Computed values

Crystal	Symmetry	System	Method	Remark	Result
bare Cu(100)	-	ordered monolayer of the thiol C2H6S (R-SH → RS* + ½ H2, R = ethyl), 3.94 molecules per nm², 1 per cell	rev-vdW-DF2	not checked against measurements; without the metal adatoms that real thiolates bind	per-molecule reaction energy ΔE_r (from the uncoated surface and gaseous reactant, ΔE_r < 0 favorable) -1.55 eV; areal reaction energy ΔE/A (uncoated surface and gas as reference, ΔE < 0 favorable) -6.1 eV/nm²
β-Si3N4	#176	substitutional As on the Si site (As(Si)), charge -1, atom: N with 2 Si at 1.72 Å and 1 As at 1.90 Å, 1.8 Å from the defect	r²SCAN	-	ground-state Bader charge of N -2.01 e; Δq_Bader(N) relative to the pristine bulk 0.30 e
ZrO2 in the polar orthorhombic Pca2_1 structure with La replacing 3.12% and Gd replacing 3.12% of the cations, charge-balanced by vacancies on 1.56% of the O sites	-	stress-free, one quasi-random Zr30LaGdO63 cell, uniform polarization reversal with oxygen crossing the cation planes, through Pbcm	HSE06 on r2SCAN+rVV10 geometries	not checked against measurements	polarization switching barrier 151.0 meV per formula unit
added zinc atom in amorphous SiOₓ at x = 1.75	-	charge +2, Fermi level at mid-gap, mean over cells' lowest sites	r²SCAN	not checked against measurements; the glass is a bond-switching model	E_sol (ref. bulk Zn) 4.17 eV; insertion energy relative to an isolated Zn atom 2.70 eV
reaction MoH2Cp2* + O* → MoH2(cyclo[CCHCHCHCH])(Cp)* + OH* on Mo(110) precovered with 11.4 O per nm²	-	1.75 nm² cell	harmonic transition-state theory on r2SCAN+rVV10//rev-vdW-DF2	the same calculation in rev-vdW-DF2 missed its lab check on clean surfaces' barriers; the layer rearranges into a lower form than its reference; the layer has a lower arrangement that the search missed; the layer rearranges into a higher form than its reference, and a lower one may exist; may be too fast, as any rise to the separated fragments isn't counted	log10(k_f/s⁻¹) at 200 °C, per site at unit coverages -0.5; log10(k_f/s⁻¹) at 300 °C, per site at unit coverages 2.1; log10(k_f/s⁻¹) at 400 °C, per site at unit coverages 3.9
C_N at the 180° (21-30) domain wall in wurtzite AlN	-	an IDB* with a kink every 2½ cells, whose step moves those kinks, charge -1, one defect per 82 Å² of wall	r2SCAN+rVV10	not checked against measurements; uncorrected for its images' field, which can attract the wall	easier-direction activation barrier for a domain-wall step across the defect 0.876 eV; migration barrier for the domain-wall step through the defect, harder direction 0.876 eV; maximum cumulative energy rise as the domain wall passes the defect, easier direction 1.094 eV; largest overall uphill energy for the domain wall to get past the defect, harder of the two directions 1.108 eV
InP	-	indium–phosphorus divacancy (V(In)–V(P)), in its lowest form at each charge	r²SCAN	-	lowest principal elastic dipole moment at charge -2 and E_F = E_v (positive sign: defect expands the lattice) -18.4 eV; intermediate principal value of the force dipole tensor (elastic dipole, positive for dilation of the crystal) in the -2 charge state, E_F at the valence band top -11.5 eV; maximum eigenvalue of the elastic dipole tensor P_ij for q = -2 and E_F = E_VBM (positive = expansive) -10.7 eV
CH3CHO adsorbate on Ru(10-15)	-	-	detailed balance with unit sticking on optB88-vdW//rev-vdW-DF2	the same calculation in rev-vdW-DF2 missed its lab check on binding energies	log10 of the desorption rate constant in s⁻¹ at 200 °C -0.1; log10 of the desorption rate constant in s⁻¹ at 300 °C 3.0; log10 of the desorption rate constant in s⁻¹ at 400 °C 5.1